Calculations on P replacing Si complexed with Cl replacing C in 4H-SiC (4H polytype, +1 charge state, spin-1/2, both on h sites (C and Si), roughly Cs symmetry) with HSE06 yield a sum of C atomic spin populations of 0.27 electrons, a sum of Cl atomic spin populations of 0.02 electrons, a sum of P atomic spin populations of 0.00 electrons and a sum of Si atomic spin populations of 0.71 electrons.

Calculations on C on O's site next to Y on Hf's site in HfO2 [Pca21] (charge 0, spin 1/2, on the O site with 4 Hf at a mean 2.18 Å, about C1 symmetry) with r²SCAN on HSE06 geometries (remark: the electron may be partly the host's own) yield a sum of C atomic spin populations of 0.66 electrons, a sum of Hf atomic spin populations of 0.08 electrons, a sum of O atomic spin populations of 0.24 electrons and a sum of Y atomic spin populations of 0.03 electrons.